Simulation summary

Crystal & Symmetry & Method & Result \\
\hline
monoclinic RbPbMnCl$_{5}$ & C2/c, No. 15 & r2SCAN+U+rVV10 & average Bader volume per Rb atom 29.3 Å^3; average Bader volume per Pb atom 24.4 Å^3; average Bader volume per Mn atom 14.4 Å^3; average Bader volume per Cl atom 36.2 Å^3 \\
orthorhombic CoNiZn$_{2}$ & Cmmm, No. 65 & DFT-r2SCAN & average Bader volume per Co atom 12.1 Å^3; average Bader volume per Ni atom 12.0 Å^3; average Bader volume per Zn atom 11.5 Å^3 \\
orthorhombic Y$_{3}$As$_{2}$P & Fddd, No. 70 & DFT-r2SCAN & average Bader volume per Y atom 15.4 Å^3; average Bader volume per As atom 33.3 Å^3; average Bader volume per P atom 31.8 Å^3 \\
monoclinic CaCd$_{2}$IrO$_{6}$ & P2$_{1}$/c, No. 14 & DFT-r2SCAN & average Bader volume per Ca atom 11.2 Å^3; average Bader volume per Cd atom 14.7 Å^3; average Bader volume per Ir atom 10.4 Å^3; average Bader volume per O atom 12.5 Å^3 \\
tetragonal Y$_{5}$RhTe$_{4}$ & I4/mmm, No. 139 & r2SCAN+rVV10 & average Bader volume per Y atom 17.0 Å^3; average Bader volume per Rh atom 35.4 Å^3; average Bader volume per Te atom 39.6 Å^3 \\
rhombohedral barium hexafluoroiridate(IV) & R-3, No. 148 & DFT-r2SCAN & average Bader volume per Ba atom 26.0 Å^3; average Bader volume per Ir atom 12.2 Å^3; average Bader volume per F atom 15.4 Å^3 \\
α-disodium disulfide & P-62m, No. 189 & DFT-r2SCAN & average Bader volume per Na atom 9.6 Å^3; average Bader volume per S atom 34.9 Å^3 \\
Cs₃Rb₂US₆ & C2/m, no. 12 & r2SCAN+rVV10 & average Bader volume per Cs atom 39.8 Å^3; average Bader volume per Rb atom 28.5 Å^3; average Bader volume per U atom 17.4 Å^3; average Bader volume per S atom 36.0 Å^3 \\
monoclinic Pd$_{4}$PtBi & C2/m, No. 12 & DFT-r2SCAN & average Bader volume per Pd atom 15.7 Å^3; average Bader volume per Pt atom 18.2 Å^3; average Bader volume per Bi atom 17.7 Å^3 \\
triclinic FrZnVP$_{6}$O$_{18}$ & P1, No. 1 & r2SCAN+U & average Bader volume per Fr atom 43.1 Å^3; average Bader volume per Zn atom 8.3 Å^3; average Bader volume per V atom 8.0 Å^3; average Bader volume per P atom 2.9 Å^3; average Bader volume per O atom 16.6 Å^3 \\
tetragonal Sr$_{4}$Ca$_{3}$Zn & P4/mmm, No. 123 & DFT-r2SCAN & average Bader volume per Sr atom 31.0 Å^3; average Bader volume per Ca atom 60.3 Å^3; average Bader volume per Zn atom 46.3 Å^3 \\
orthorhombic LaMg$_{2}$Bi$_{3}$ & Pmc2$_{1}$, No. 26 & r2SCAN+rVV10 & average Bader volume per La atom 25.5 Å^3; average Bader volume per Mg atom 8.0 Å^3; average Bader volume per Bi atom 46.3 Å^3 \\
monoclinic Ag$_{3}$Zn$_{2}$ & C2/m, No. 12 & DFT-r2SCAN & average Bader volume per Ag atom 17.5 Å^3; average Bader volume per Zn atom 13.6 Å^3 \\
orthorhombic La$_{4}$Co$_{2}$Ag & Cmcm, No. 63 & DFT-r2SCAN & average Bader volume per La atom 26.6 Å^3; average Bader volume per Co atom 22.3 Å^3; average Bader volume per Ag atom 34.7 Å^3 \\
orthorhombic Ba$_{4}$CuAg$_{3}$ & Pmm2, No. 25 & DFT-r2SCAN & average Bader volume per Ba atom 34.2 Å^3; average Bader volume per Cu atom 33.3 Å^3; average Bader volume per Ag atom 38.0 Å^3 \\
orthorhombic CoAlGe & Pnma, No. 62 & DFT-r2SCAN & average Bader volume per Co atom 16.0 Å^3; average Bader volume per Al atom 6.8 Å^3; average Bader volume per Ge atom 19.8 Å^3 \\
monoclinic Ag$_{3}$Fe(AsO$_{4}$)$_{2}$ & C2/m, No. 12 & r2SCAN+U & average Bader volume per Ag atom 18.4 Å^3; average Bader volume per Fe atom 7.6 Å^3; average Bader volume per As atom 7.4 Å^3; average Bader volume per O atom 12.7 Å^3 \\
C14H14Fe2O8Se & P-1 & r2SCAN+rVV10 & average Bader volume per Fe atom 9.3 Å^3; average Bader volume per H atom 6.4 Å^3; average Bader volume per C atom 8.6 Å^3; average Bader volume per O atom 17.8 Å^3; average Bader volume per Se atom 27.1 Å^3 \\
hexagonal Mg$_{3}$NiAg$_{2}$In$_{3}$ & P-62m, No. 189 & DFT-r2SCAN & average Bader volume per Mg atom 6.7 Å^3; average Bader volume per Ni atom 17.9 Å^3; average Bader volume per Ag atom 28.9 Å^3; average Bader volume per In atom 25.2 Å^3 \\
orthorhombic Ba$_{2}$MgZn$_{3}$ & Cmcm, No. 63 & DFT-r2SCAN & average Bader volume per Ba atom 33.1 Å^3; average Bader volume per Mg atom 25.7 Å^3; average Bader volume per Zn atom 28.0 Å^3 \\
rhombohedral Rb$_{6}$AmO$_{6}$ & R-3, No. 148 & DFT-r2SCAN & average Bader volume per Rb atom 26.6 Å^3; average Bader volume per Am atom 14.2 Å^3; average Bader volume per O atom 17.0 Å^3 \\
cubic HfVRhAl & F-43m, No. 216 & DFT-r2SCAN & average Bader volume per Hf atom 13.8 Å^3; average Bader volume per V atom 13.5 Å^3; average Bader volume per Rh atom 25.1 Å^3; average Bader volume per Al atom 10.9 Å^3 \\
orthorhombic SrMgIn$_{4}$ & Immm, No. 71 & DFT-r2SCAN & average Bader volume per Sr atom 21.3 Å^3; average Bader volume per Mg atom 9.8 Å^3; average Bader volume per In atom 33.7 Å^3 \\
Y2CoB10 & Pbam & DFT-r2SCAN & average Bader volume per Y atom 13.8 Å^3; average Bader volume per Co atom 10.9 Å^3; average Bader volume per B atom 8.8 Å^3 \\